DFT results

Calculations on Y4In2O9 in #8 with PBEsol yield a highest Γ-point phonon frequency of the simulation cell of 610.8 1/cm.
Calculations on PbGe8C in #160 with GFN1-xTB (tight binding) yield a DOS near EF (about ±0.2 eV) of 0.194 states/eV per atom.
Calculations on MgRhZn in #189 with PET-MAD-S 1.6 (machine-learned potential) yield an isotropic shear modulus μ (Hill approximation) of 26.05 GPa, a polycrystalline Young's modulus (Hill) of 72.17 GPa, an elastic modulus C11 of 128.1 GPa, an elastic modulus C12 of 88.79 GPa, an elastic modulus C13 of 95.62 GPa and an elastic modulus C33 of 125.8 GPa.
Calculations on LaTaO4 in I41/a (+2.4% biaxial strain in the (001) plane) with HSE06 yield a frequency of the lowest Γ-point optical mode (negative values denote imaginary frequencies) of 80.87 1/cm.
With PET-MAD-S 1.6 (machine-learned potential), we obtain for La2Au4Zn2GaSn in #21 (remark: doubtful: it relaxed to a cell whose proportions differ from the given one's by over 8%; without LO-TO splitting) a highest optical phonon frequency at Γ of 181 1/cm.
With DSH+SOC, we obtain for ordered PbS0.4Se0.6 in #139 (remark: doubtful: the k-mesh, or the interpolation on it, may be too coarse) a theoretical smallest direct gap of 0.155 eV.
With r2SCAN, we obtain for Ge3Si2C in I-4m2 an atomic volume of 18 Å³/atom.
Calculations on 4H hexagonal silver (uniaxial strain ε = -2.4% along [11-20]) with HSE06 yield a DOS near EF (about ±0.2 eV) of 0.239 states/eV per atom, an average electron speed at the Fermi level of 14.86 10⁵ m/s and a uniaxial stress σ (positive in tension) of -2.412 GPa.